Calculated properties

[HSE] NaZnMoO4(OH) (Pnma): calculated electronic band gap = 4.62 eV
[r²SCAN] Y2Tc3Ru (P63/mmc, No. 194): calculated electronic band gap = 0.00 eV
[HSE] Mg6GeO8 (Fm-3m, No. 225): calculated electronic band gap = 6.18 eV
[r²SCAN] LaAuO3 (Pbcm, No. 57): calculated electronic band gap = 2.25 eV
[HSE] Ba2Ge (Fm-3m, No. 225): calculated electronic band gap = 0.35 eV
[HSE] Ag2CdGeTe4 (Pc): calculated electronic band gap = 0.92 eV
[HSEsol] ordered CdSe0.75S0.25 (Pmn21, No. 31): calculated electronic band gap = 1.62 eV
[r²SCAN] MnCoB2 (Pmn21, No. 31): calculated electronic band gap = 0.00 eV
[r2SCANh] ZrSnO3 (R-3): calculated electronic band gap = 3.18 eV
[r2SCAN+rVV10] Zn4Al12GeN2O27 (P-1): calculated electronic band gap = 1.40 eV
[r²SCAN] Li2CuNbSe2S2 (Cmm2, No. 35): calculated electronic band gap = 2.06 eV
[HSE] MnZnAl3Sb3Te2 (R3m, No. 160): calculated electronic band gap = 1.59 eV
[GW (G0W0@r2SCAN)] In2SiCl6 (Fm-3m, No. 225), start: r²SCAN: calculated electronic band gap = 4.20 eV
[r2SCAN+U] WO (Cccm): calculated electronic band gap = 0.00 eV
[HSE] LiMgAsS4 (I-4, No. 82): calculated electronic band gap = 3.20 eV
[r²SCAN] Ag3Cu3Ta2Te8 (R3m, No. 160): calculated electronic band gap = 1.34 eV